First-principles data

- Sr2MoVO6 in P4/mmm, #123: SCAN electronic DOS in a window of about ±0.2 eV centered on the Fermi energy 0.344 states/eV per atom